Computed values

Formula	Symmetry	System	Functional	Formation energy [eV/atom]
NaSr2InSn2	Pmc21	no spin	DFT-PBE	-0.51